{"formula": "trigonal ordered GaTe0.5Se0.5", "sg": "P3m1", "case": "2D sheet, 1-layer slab", "xc": "PBE+D3(BJ)", "mean distance to the nearest neighbour [Å]": 2.513, "height between the outermost atoms [Å]": 4.899, "lattice constant a [Å]": 3.931}
{"formula": "orthorhombic Ba4Ti2PtO10", "sg": "Cmce", "xc": "HSE06+D3(BJ)", "computed widest gap near the Fermi level [eV]": 3.710, "computed gap between filled and empty levels [eV]": 3.710}
{"formula": "HfTiC2", "sg": "R-3m", "case": "Nb substituting for Ti, 1 in 7", "xc": "PBE", "density of states within about 0.4 eV of the Fermi level [states/eV per atom]": 0.173}
{"formula": "InAlAsSb", "sg": "P3m1", "case": "(11-20) surface, 10.8 Å film", "xc": "PBE", "electron affinity [eV]": 4.13}
{"formula": "tetragonal BiVO4(100) surface", "sg": "P4/nbm", "case": "thickness t = 8.4 Å", "xc": "PBE", "computed band gap [eV]": 1.29}
{"formula": "hexagonal SnC", "sg": "P6_3mc", "case": "point defect N_C (site 2 of 3), sublattice concentration 1/24", "xc": "r²SCAN+D3(BJ)", "remark": "doubtful: the moment doesn't fit the electron count, so bands are partly filled on this k-mesh", "net spin moment of the cell [μB]": 0.554, "largest spin moment on one atom [μB]": 0.073}
{"formula": "tetragonal In4AlP2As3(100) surface", "sg": "I-4m2", "case": "thickness t = 4.2 Å", "xc": "PBEsol", "mean distance to the nearest neighbour [Å]": 2.484, "distance between the film's outermost nuclei [Å]": 3.136, "shortest distance between two atoms [Å]": 2.399}
{"formula": "trigonal TiOsP", "sg": "P31m", "case": "neutral point defect V_Os, simulation box of 27 atoms", "xc": "PBEsol", "density of states within about 0.4 eV of the Fermi level [states/eV per atom]": 0.615}